Calculations on an O atom (bonded to 3 In and 1 Zn; 3.37 Å from the defect) at an O vacancy (charge +2; the missing O was bonded to 3 In and 1 Ga; nearest metals Ga at 2.1 Å, In at 2.3 Å, In at 2.4 Å, In at 2.5 Å and Zn at 3.1 Å) in amorphous InGaZnO4 with HSE06 on r²SCAN geometries (remark: such values missed their lab check; a learned potential made the glass; includes a lasting rearrangement of the glass) yield a ¹⁷O quadrupole coupling constant (C_Q) of -3.80 MHz.